First-principles data

Ge dangling bond with two Ge and one O back bonds near the Ge(001)/GeO2 interface, 0.9 Å into the Ge from interface 1, total charge 0, reaction: among the atoms of Ge-Cl + H2O, a step that breaks Ge-Cl and O-H and forms Ge-O, Ge-Cl, Ge-O and O-H; HSE06 + transition-state theory with a kT/h prefactor (remark: one path at one site in one model; a more direct path may be much lower; may include a change elsewhere in the stack; not checked against measurements); log10(kf/s⁻¹) with zero-point energy correction at 125 °C: 4.9; log10(kf/s⁻¹) with zero-point energy correction at 400 °C: 8.4; common logarithm of the zero-point-corrected back-reaction rate in s⁻¹ at 125 °C: 2.9; common logarithm of the zero-point-corrected back-reaction rate in s⁻¹ at 400 °C: 7.2
regular C-C bond near the interface of SiO2 with the (0001) and (000-1) faces of 4H-SiC (model 4), 1.1 Å into the 4H-SiC from interface 1, the Si face, (0001), of 4H-SiC against SiO2, total charge 0, reaction: C-C + H2O → C-OH + H-C; r2SCAN + transition-state theory with a kT/h prefactor (remark: one path at one site in one model; not checked against measurements); log10(kf/s⁻¹) with zero-point energy correction at 125 °C: -27.0; log10(kf/s⁻¹) with zero-point energy correction at 400 °C: -10.5; common logarithm of the zero-point-corrected back-reaction rate in s⁻¹ at 125 °C: -11.9; common logarithm of the zero-point-corrected back-reaction rate in s⁻¹ at 400 °C: -1.5
Ge dangling bond backed by two Si and one Ge near the interface of SiO2 on relaxed Si0.75Ge0.25(001), 0.9 Å into the Si0.75Ge0.25 from interface 1, total charge 0, reaction: Ge• + H2O → Ge-OH + H; RPBE + transition-state theory with a kT/h prefactor (remark: one path at one site in one model; the released atom ends up bonded, not free; not checked against measurements); log10(kf/s⁻¹) with zero-point energy correction at 125 °C: 5.9; log10(kf/s⁻¹) with zero-point energy correction at 400 °C: 9.0; common logarithm of the zero-point-corrected back-reaction rate in s⁻¹ at 125 °C: 6.5; common logarithm of the zero-point-corrected back-reaction rate in s⁻¹ at 400 °C: 9.3
trivalent silicon defect bonded to three oxygen atoms near the SiO2/Si(001) interface in model 4, 3.3 Å into the amorphous SiO2 from interface 1, total charge 0, reaction: Si• + HF → Si-F + H; RPBE + transition-state theory with a kT/h prefactor (remark: one path at one site in one model; the released atom ends up bonded, not free; the reactants have a lower arrangement; not checked against measurements); log10(kf/s⁻¹) with zero-point energy correction at 125 °C: 7.5; log10(kf/s⁻¹) with zero-point energy correction at 400 °C: 10.0
O vacancy near the Al2O3/As-terminated In0.5Ga0.5As(001) interface, 5.2 Å into the amorphous Al2O3 from interface 1, the upper As-terminated (001) face of In0.5Ga0.5As against Al2O3, total charge 0, reaction: the O vacancy + H2 → 2 H on its cations; HSE06 + transition-state theory with a kT/h prefactor (remark: one path at one site in one model; not checked against measurements); log10(kf/s⁻¹) with zero-point energy correction at 125 °C: 8.0; log10(kf/s⁻¹) with zero-point energy correction at 400 °C: 10.2; common logarithm of the zero-point-corrected back-reaction rate in s⁻¹ at 125 °C: -9.9; common logarithm of the zero-point-corrected back-reaction rate in s⁻¹ at 400 °C: -0.3
a Ga dangling bond (backed by three N) near the interface of HfO2 on GaN(0001), 0.7 Å into the GaN from interface 1, the Ga face, (0001), of GaN against HfO2, total charge 0, reaction: Ga-H + HF → Ga-F + H2; HSE06 + transition-state theory with a kT/h prefactor (remark: one path at one site in one model; not checked against measurements); log10(kf/s⁻¹) with zero-point energy correction at 125 °C: 4.9; log10(kf/s⁻¹) with zero-point energy correction at 400 °C: 8.4; common logarithm of the zero-point-corrected back-reaction rate in s⁻¹ at 125 °C: -1.4; common logarithm of the zero-point-corrected back-reaction rate in s⁻¹ at 400 °C: 4.7
Ge dangling bond backed by two Si and one Ge near the interface of SiO2 on relaxed Si0.5Ge0.5(001), 0.5 Å into the Si0.5Ge0.5 from interface 2, total charge 0, reaction: Ge• + H2O → Ge-OH + H; HISS + transition-state theory with a kT/h prefactor (remark: one path at one site in one model; the released atom ends up bonded, not free; not checked against measurements); log10(kf/s⁻¹) with zero-point energy correction at 125 °C: -2.3; log10(kf/s⁻¹) with zero-point energy correction at 400 °C: 4.1; common logarithm of the zero-point-corrected back-reaction rate in s⁻¹ at 125 °C: 0.3; common logarithm of the zero-point-corrected back-reaction rate in s⁻¹ at 400 °C: 5.7
intact Si-O bond near the HfSiO4/Si interface on the (001) face, 0.1 Å into the Si from interface 1, the upper (001) face of Si against HfSiO4, total charge 0, reaction: Si-O + H2 → Si-H + H-O; HISS + transition-state theory with a kT/h prefactor (remark: one path at one site in one model; not checked against measurements); log10(kf/s⁻¹) with zero-point energy correction at 125 °C: -15.0; log10(kf/s⁻¹) with zero-point energy correction at 400 °C: -3.3; common logarithm of the zero-point-corrected back-reaction rate in s⁻¹ at 125 °C: -0.4; common logarithm of the zero-point-corrected back-reaction rate in s⁻¹ at 400 °C: 5.2
regular Si–O bond near the interface between amorphous SiO2 and amorphous HfO2 on top of it, 1.3 Å into the amorphous SiO2 from interface 1, total charge 0, reaction: among the atoms of Si-O + NH3, a step that breaks Hf-O, Hf-O, Si-O, Si-N and N-H and forms Si-N and O-H; HISS + transition-state theory with a kT/h prefactor (remark: one path at one site in one model; a more direct path may be much lower; may include a change elsewhere in the stack; not checked against measurements); log10(kf/s⁻¹) with zero-point energy correction at 125 °C: -5.0; log10(kf/s⁻¹) with zero-point energy correction at 400 °C: 2.5; common logarithm of the zero-point-corrected back-reaction rate in s⁻¹ at 125 °C: -1.0; common logarithm of the zero-point-corrected back-reaction rate in s⁻¹ at 400 °C: 4.9